DFT results

| formula | symmetry | case | method | remark | result |
|---|---|---|---|---|---|
| SnGe3C8 | P3m1 | - | LDA | - | density of electronic states g(E) within roughly 0.4 eV on either side of the Fermi level 0.082 states/eV per atom |
| Cu2Ga3 | P-3m1 | +0.75% uniaxial strain along [0001] | HSE06 | without LO-TO splitting | highest Γ-point phonon frequency 215 cm^-1 |
| AlGaPBi | Cc | - | mBEEF | - | calculated band gap Eg 0.77 eV |
| YAg | Pm-3m | - | HSE06 | - | density of electronic states g(E) within roughly 0.2 eV on either side of the Fermi level 0.535 states/eV per atom; mean Fermi velocity ⟨vF⟩ 6.799 10⁵ m/s |
| Ga3AlP4 | R3m | uniaxial [0001] strain of -2.4% | PBEsol | - | strain energy 5.995 meV per atom; σ (uniaxial, tension positive) -3.799 GPa |
| Ba2O | P4/nmm | - | optPBE-vdW | - | lowest optical phonon frequency at Γ (imaginary shown as negative) 50.33 cm^-1 |
| LaZrAs2 | R-3m | - | optB88-vdW | - | mean atomic volume 24.4 Å3/atom |
| MgCdZnSe3 | P6_3mc | - | PBEsol | - | me* 0.10 m_0 |